{"formula": "gaseous BCl3(PH3)", "case": "name: trichloro(phosphine)boron", "xc": "ωB97M-V//ωB97X-D3(BJ)", "remark": "DFT may falsely share the charge between the ion's pieces", "cation ΔE_relax (neutral geometry → loosely bound fragments) [eV]": -0.98}
{"formula": "interstitial hydrogen in low-density amorphous InGaZnO4 (5.53 g/cm³)", "case": "168-atom supercell, sample 5", "xc": "DD-PBE0 + transition-state theory with r2SCAN prefactors", "remark": "a learned potential made the glass; the activation energy is too high, to judge by measurements", "lg(D / cm² s⁻¹) at 100 °C for q = +1": -21.8, "lg(D / cm² s⁻¹) at 200 °C for q = +1": -17.5, "lg(D / cm² s⁻¹) at 300 °C for q = +1": -14.7, "lg(D / cm² s⁻¹) at 400 °C for q = +1": -12.8}
{"formula": "reaction TiH(N(CH3)2)2Cl* → Ti(N(CH3)2)2Cl* + H* on Al-terminated Al3Ti(110)", "xc": "optB88-vdW//rev-vdW-DF2", "remark": "the same calculation in rev-vdW-DF2 missed its lab check", "activation energy (E_a) relative to the adsorbed reactant state [eV]": 0.81}
{"formula": "Si2H6* + Br* → SiH3SiH2* + HBr* on Si-terminated tetragonal WSi2(112)", "xc": "RPBE//rev-vdW-DF2", "remark": "not checked against measurements", "reaction energy with each species adsorbed separately [eV]": 0.63}